DFT results

crystal  symmetry  method  result
Ca2ZrPt7P3  I-4m2  r²SCAN  resistivity times mean free path along worst axis 47.5 ×10⁻¹⁶ Ω m²
BaBi3Fe3TiO12  R3  r²SCAN+U  sizes of spin moments (with spin-orbit coupling, Fe) 3.92 μB
Na2NdYSe4 (sodium neodymium yttrium selenide)  P2/m  r²SCAN+rVV10  electron mass (along b) 0.46 m_e; electron mass (at 3° from a) 0.50 m_e; electron mass (at 3° from the normal to the ab plane) 0.70 m_e
HfNb3Sn2C2 (hafnium niobium tin carbide)  P3m1  r²SCAN  colour CIELAB (L*) 74; colour CIELAB (a*) 3; colour CIELAB (b*) 0.00; colour CIELAB (C*) 3
Ba-Mg-Zn compound Ba3MgZn  Cmcm  r²SCAN  quadrupole coupling size (Zn) 2.17 MHz; highest NQR line (Zn) 0.647 MHz
Ba3Mg3Al8  Immm  r²SCAN  unscreened plasma energy of free electrons 3.04 eV; least unscreened plasma energy over polarisations 2.37 eV; lowest plasmon 11.35 eV; plasmonic quality −ε1/ε2 at 633 nm 0.03; sunlight absorbed by an opaque piece 40 %; daylight through a 10 nm film 17 %
YScO2Se  P21/m  r²SCAN  shear modulus 42.1 GPa; Young's modulus 109 GPa; Poisson ratio 0.30; density 4.73 g/cm³; hydrostatic bulk modulus 81.7 GPa; universal anisotropy index 2.3
V2Se3S  P-6m2  r²SCAN+rVV10  plasma frequency 0.49 eV; rms Fermi velocity 1.59 ×10⁵ m/s; resistivity times mean free path 354 ×10⁻¹⁶ Ω m²; lowest plasma frequency 0.28 eV; highest plasma frequency 0.57 eV; resistivity times mean free path along best axis 269 ×10⁻¹⁶ Ω m²